{"compound": "MgAgF5", "space_group": "P-1, no. 2", "system": "(110)-oriented surface", "method": "r2SCAN", "surface energy [J/m²]": 0.33}
{"compound": "BeZnS2", "space_group": "Pna21, no. 33", "system": "(100)-oriented surface", "method": "r2SCAN", "surface energy [J/m²]": 0.55}
{"compound": "ZrTiS6", "space_group": "Pm", "system": "(102) surface", "method": "r2SCAN+rVV10", "surface energy [J/m²]": 0.34}
{"compound": "Ir2Ba2LiKO9", "space_group": "P63/mmc, no. 194", "system": "(0001)-oriented surface", "method": "r2SCAN", "surface energy [J/m²]": 0.60}
{"compound": "TaHfMgN3", "space_group": "P63mc, no. 186", "system": "(0001)-oriented surface", "method": "r2SCAN", "surface energy [J/m²]": 2.22}
{"compound": "YGdH2O2", "space_group": "I-42d, no. 122", "system": "(110)-oriented surface", "method": "r2SCAN", "surface energy [J/m²]": 1.08}
{"compound": "Sr4Sb2Te", "space_group": "I-42d, no. 122", "system": "(211)-oriented surface", "method": "r2SCAN+rVV10", "remark": "perhaps lowered by a distortion", "surface energy [J/m²]": 0.73}
{"compound": "RuSc6N4", "space_group": "I4/mmm, no. 139", "system": "(001)-oriented surface", "method": "r2SCAN", "surface energy [J/m²]": 1.13}